Simulation summary

r2SCAN+rVV10 predicts that the band of the umbrella of CH3 bonded to Si (one mode per cell) at the reacting site after the step SiH3CH3(g) → SiH2CH3* + H* (at an adatom and the nearest rest atom (bare Si and bare Si)) on clean Si(111)-2×2 with adatoms (cell area 1.5 nm²) (remark: the product may have lower forms) has a harm. freq. of 1261 cm^-1 and a harmonic vibrational frequency upon H-to-D isotopic substitution of 990 cm^-1. r2SCAN+rVV10 predicts that the band of the torsion of OH bonded to Si (one mode per cell) at the reacting site after the step O-H* + HfCl4 → O-HfCl3* + HCl on α-cristobalite SiO2(101) surface with 4.9 single silanol groups per nm² (cell area 1.6 nm²) (remark: such values missed their lab check in r2SCAN+rVV10; the product may have lower forms) has a harm. freq. of 506 cm^-1 and a harmonic vibrational frequency upon H-to-D isotopic substitution of 368 cm^-1.